Computed values

crystal & space group & system & functional & result & observed \\
\hline
RbAlCl4 & I41/a & - & LDA & TD-DFT optical penetration depth δp at λ = 30.4 nm 128.9 nm; TD-DFT optical penetration depth δp at λ = 58.4 nm 12.0 nm; TDDFT reflectance at 30.4 nm 0.33 %; TDDFT reflectance at 58.4 nm 6.2 %; absorption length ratio L_abs(30.4 nm)/L_abs(58.4 nm) 10.7 & - \\
chalcopyrite cadmium silicon phosphide & - & - & r2SCAN & ΔHf -0.29 eV/atom & formation enthalpy -108.8 kJ/mol, or -0.2819 eV/atom \\
cubic GaPtSi & F-43m & - & PBEsol & ρ 9.79 g/cm³; Fermi-level density of states 0.34 per eV per atom & - \\
ScAu4 & I4/m & - & r2SCAN & ρ 15.63 g/cm³; signed distance to the hull of all other phases (positive above) -37 meV atom⁻¹; E_coh per atom 4.10 eV/atom; Fermi-level density of states 0.28 per eV per atom & - \\
triclinic Ag2HF3 & P-1 & - & r2SCAN & ΔHf -1.31 eV/atom & - \\
orthorhombic ThTe2 (thorium ditelluride) & Pnma & gap: G0W0, wavelength: 1064, thickness: 500 & r²SCAN+rVV10 with independent particles and G0W0's gap & high-frequency dielectric constant ε∞ in the independent-particle approximation 12.22 & - \\
hexagonal ZnThGe & P6_3/mmc & - & r2SCAN & phonon-limited resistivity at 300 K along the most conductive direction (r2SCAN) 20.76 μΩ cm; ratio of the largest to the smallest principal resistivity calculated with r2SCAN 1.66; phonon-limited resistivity at 77 K from the Ziman formula (r2SCAN) 4.66 μΩ cm; temperature coefficient of resistivity (TCR) due to electron-phonon scattering at 300 K, calculated with r2SCAN 0.349 % per K; electron transport lifetime τtr at 300 K (Drude model, r2SCAN) 26.1 fs; plasma energy ħω_p (r2SCAN) 2.80 eV & - \\
monoclinic BiSI (bismuth sulfoiodide) & C2/m & - & r²SCAN+D3 & ρ 6.45 g/cm³ & BiSI (Pnma): density 6.87 g/cm³ (298 K, X-ray) \\